Computed values

We ran r²SCAN on tetragonal intermetallic YPd5Cd2 [I4/mmm] and found that its formation energy is -0.6 eV atom⁻¹. When corundum-type Mg4Ta2O9 is calculated with G0W0@r2SCAN (with r2SCAN's spin-orbit coupling added), the calculated E_g^dir (G0W0+SOC) is 6.88 eV and the calculated direct QP gap minus fundamental QP gap (G_0W_0, SOC included) is 0.00 eV. When α-quartz SiO2 [P3121] is calculated with r²SCAN, the self-trapped hole (STH) binding energy is 0.68 eV and the energy of the self-trapped hole level above the valence band maximum is 2.06 eV. When monoclinic Tl2HgCdInTa3O14 [C2/c] is calculated with PBEsol, the density is 9.33 g/cm^3 and the formation energy with respect to competing phases is 20 meV per atom.